DFT results

We ran r2SCAN+rVV10 on B20 RuGe and found that its net spin moment is 0.00 Bohr magnetons per atom.
We ran r2SCAN+rVV10 on the (201) surface of Cs2TaNiTe4 in C2/c (remark: perhaps lowered by a distortion) and found that its specific surface energy is 0.24 J/m².
We ran r2SCAN on the Ta2NbRu3 (100) surface in Pmma and found that its specific surface energy is 2.24 J/m².
When Zn15AuO12S4 in Cm is calculated with r2SCAN, the ΔHf is -1.28 eV per atom.
When ordered Mg0.25Cd0.75Se in P-43m is calculated with HSEsol, the net spin moment is 0.00 Bohr magnetons per atom.
When Na2HoMoO4(PO4) in Ibca is calculated with HSE06 (remark: 4f levels left out), the calculated minimum direct band gap is 5.75 eV and the calculated SOC-corrected band gap is 5.74 eV.
We ran r2SCAN+rVV10 on HfCu in P4/nmm (nonmagnetic calculation) and found that its ΔHf is -0.15 eV per atom.
We ran the study of a defect (r2SCAN, against HSE06's band edges) on a vanadium-on-Ga substitution in Ga7BN8 in Cm and found that its ΔHf of the defect at EF = E_VBM + Eg/2 in its most favorable growth limit is 1.09 eV.
We ran r2SCAN on PrHfSbO6 in P312 and found that its density ρ is 6.97 g/cc and its formation energy with respect to competing phases is 47 meV/atom.
We ran HSE06, as a correction to r2SCAN on the Ga4TiO8 (20-1) surface in C2/m and found that its HSE06 electron affinity is 5.59 eV and its HSE06 depth of the valence band maximum below the vacuum level is 9.86 eV.
When the TiSeI (001) surface in P21/m is calculated with r2SCAN+rVV10, the workfunction is 5.03 eV.
We ran r2SCAN on the Cu2Ga2Te3S (101) surface in C2 and found that its specific surface energy is 0.39 J/m².
When Ba3Ta6Si4O26 in P-62m is calculated with HSE06, the calculated VBM–CBM gap is 4.65 eV.
We ran PBE0 on Ca23ZnTi4O32 in Cmmm and found that its net spin moment is 0.00 Bohr magnetons per atom.
We ran r2SCAN on Ba3Mg4Sn4 in Immm and found that its ΔE for the lowest-energy site swap of two unlike atoms is 1.95 eV.
We ran r2SCAN on Y2InSe in P63/mmc and found that its rigidity modulus is 34 GPa and its E-modulus is 87 GPa.